Simulation summary

[MS-PBEl] TaTi3C2 (P6_3/mmc), neutral Ti on the Ta site, simulation box of 48 atoms: D(E) averaged from about 0.4 eV below to about 0.4 eV above EF = 0.594 states/eV per atom
[MVS] AuNiBi (F-43m), Ag substituting for Ni, 1 in 8: D(E) averaged from about 0.4 eV below to about 0.4 eV above EF = 0.493 states/eV per atom
[HSE06] ScTeS (Cmcm), Cl incorporated on the Te sublattice, 1/12 substitution: D(E) averaged from about 0.4 eV below to about 0.4 eV above EF = 0.146 states/eV per atom
[LAK] Al5Cu7Zr (C2), neutral missing Cu atom (site 1 of 3), simulation box of 26 atoms: D(E) averaged from about 0.4 eV below to about 0.4 eV above EF = 0.310 states/eV per atom
[PBEsol] Ni14MnV (P4/mmm): D(E) averaged from about 0.4 eV below to about 0.4 eV above EF = 1.442 states/eV per atom, spin polarization near EF = -24.37 %, largest on-site spin moment = 2.852 μ_B
[optPBE-vdW] Fe5HfB2 (Immm), Mn incorporated on the Fe sublattice (9-fold site), 1/15 substitution: D(E) averaged from about 0.4 eV below to about 0.4 eV above EF = 0.691 states/eV per atom, spin polarization near EF = -13.56 %, net magnetic moment of the simulation cell (spin only) = 27.43 μ_B, largest on-site spin moment = 1.978 μ_B
[PBEsol] Pd3Hf5 (P4/mmm), Au incorporated on the Pd sublattice (site 1 of 2), 1/12 substitution (remark: doubtful: the average over energy may be far from the value at the Fermi level itself, and can even change the other way): D(E) averaged from about 0.4 eV below to about 0.4 eV above EF = 0.783 states/eV per atom
[r2SCAN] Zr3Al2 (P42/mnm), Hf substituting for Zr (site 2 of 3), 1 in 24: D(E) averaged from about 0.4 eV below to about 0.4 eV above EF = 0.937 states/eV per atom
[r2SCAN] Cu2C3S3 (P-1), Ru incorporated on the Cu sublattice (site 2 of 3), 25% Ru doping: D(E) averaged from about 0.4 eV below to about 0.4 eV above EF = 0.291 states/eV per atom
[HISS] W2Nb2STe7 (P3m1), neutral Li interstitial defect, simulation box of 36 atoms: D(E) averaged from about 0.4 eV below to about 0.4 eV above EF = 0.328 states/eV per atom
[mBEEF] W2Ta5CN6 (P3m1), O incorporated on the N sublattice (site 3 of 6), 4.17% O doping: D(E) averaged from about 0.4 eV below to about 0.4 eV above EF = 0.290 states/eV per atom
[HSE06] CsRbF4 (Cmmm): D(E) averaged from about 0.4 eV below to about 0.4 eV above EF = 0.602 states/eV per atom, E_mix (ref. CsF2 and RbF2, both I4/mmm) = 6.840 meV/atom
[HSE06] Sn3ZnRh4Sr2 (P-4m2), neutral missing Sn atom (4-fold site), simulation box of 30 atoms: D(E) averaged from about 0.4 eV below to about 0.4 eV above EF = 0.342 states/eV per atom
[PBEsol] ZrVMn4 (F-43m), neutral V-on-Mn antisite, 24-atom cell: D(E) averaged from about 0.4 eV below to about 0.4 eV above EF = 1.433 states/eV per atom, spin polarization near EF = 7.02 %, net magnetic moment of the simulation cell (spin only) = 6.56 μ_B, largest on-site spin moment = 0.561 μ_B
[LDA] SrMgHfPt2 (I-4m2): D(E) averaged from about 0.4 eV below to about 0.4 eV above EF = 0.681 states/eV per atom
[rVV10] AlCu2Ni (I-4m2), neutral missing Cu atom (site 1 of 2), simulation box of 32 atoms: D(E) averaged from about 0.4 eV below to about 0.4 eV above EF = 0.411 states/eV per atom